* amorphous HfO2 on single-layer WSe2, W atom (bonded to 5 Se at 2.49 to 2.53 Å and 2 W at 3.09 to 3.11 Å; 2.5 Å from the defect's centre; 3.1 Å into the monolayer WSe2 from the other interface) at a Se vacancy (charge 0; 1.6 Å into the monolayer WSe2 from the interface) in a stack: r²SCAN ΔSCF on HSE06+D3(BJ) geometries (remark: atoms' shifts narrowly missed their lab check; one small model of the interface) core-level W 4f binding-energy shift (relative to the same atom without the defect) -0.01 eV